Computed values

CaIr₂SiSn (space group I4mm, no. 107) by DFT-HSE06 => volume 18.9 Å³/atom